DFT results

At the DFT-r2SCAN level, a P-on-vanadium substitution in tetragonal NdO4V (1 in 6) shows a near-EF spin polarization of 100 %, a total spin moment ms of the cell of 18 Bohr magnetons and a highest spin magnetic moment among all atomic sites of 2.673 Bohr magnetons.
According to vdW-DF2, a neutral H vacancy (site 2 of 3) in CoC6N6H8O2 in C2/m (46-atom cell) (remark: doubtful: the moment doesn't fit the electron count, so bands are partly filled on this k-mesh) has a total spin moment ms of the cell of 6.061 Bohr magnetons and a highest spin magnetic moment among all atomic sites of 2.636 Bohr magnetons.
At the MACE-MPA-0 (machine-learned potential) level, a Hf-on-Sc substitution in InRuScZr in #99 (1 in 8) shows an energy of substitution of 0.32 eV.
According to HSE03, ZnMoF6 in C2/m has a calculated band-gap energy of 1.90 eV.